formula; space group; case; theory; result
tetragonal CuAl₂SbSe₂; I4̄m2, tetragonal; at the lattice parameters of CuAl₂AsSe₂; DFT-PBEsol; calculated minimum direct band gap 0.308 eV
orthorhombic MgCuAl; Imma, orthorhombic; under 20 GPa pressure; PET-OMAD-S (machine-learned potential); atomic volume 13.1 Å³ per atom
tetragonal InAl₂N₃; I4̄m2, tetragonal; -; MACE-MPA-0 (machine-learned potential); atomic volume 12.2 Å³ per atom
triclinic InGaAl₂AsPSb₂; P1, triclinic; -; SCAN+rVV10; "directionally averaged hole effective mass (harmonic mean) 0.165 m_0; excess enthalpy over a mechanical mixture of P2 InGaAl₂P₂Sb₂ and P2 InGaAl₂As₂Sb₂ 0.630 meV atom⁻¹"
orthorhombic W₄Mo; Fmmm, orthorhombic; +0.8% uniaxial deformation along [010]; DFT-PBEsol; minimum optical phonon frequency ω_min at the Γ point (imaginary modes negative) 80.18 cm-1
BaSrTe2; R3m; -; DFT-PBEsol; atomic volume 38.9 Å³ per atom
tetragonal In₂AsN; P4/mmm, tetragonal; under 8 GPa pressure; DFT-r2SCAN; minimum optical phonon frequency ω_min at the Γ point (imaginary modes negative) -154.0 cm-1
orthorhombic Zn₄SSe₂Te; Amm2, orthorhombic; -; Stillinger-Weber (force field); bulk modulus B_0 80 GPa
MnCo; P-6m2; -; DFT-r2SCAN; "mean density of states in a window of roughly ±0.2 eV centred on E_F 1.292 states/eV per atom; mean Fermi velocity ⟨v_F⟩ 3.197 10⁵ m/s; G_H 148.9 GPa; Young's modulus (Voigt–Reuss–Hill average) 383.8 GPa; elastic constant C11 492.0 GPa; elastic constant C12 245.0 GPa"
Ta3NbAs4P4; P1; -; DFT-HSE06; calculated bandgap energy 0.00 eV
MAX-phase Hf₂AlC; -; at the lattice parameters of Hf₂GaC; DFT-HSE06; calculated bandgap energy 0.00 eV
cubic TiRh₃; Pm3̄m, cubic; uniaxial ε_[111] = +3%, ε_⊥ = 0; BLYP; "mean density of states in a window of roughly ±0.2 eV centred on E_F 1.067 states/eV per atom; mean Fermi velocity ⟨v_F⟩ 3.644 10⁵ m/s; total energy per atom referenced to zero strain 14.79 meV atom⁻¹; σ_uniaxial (tensile > 0) 10.12 GPa"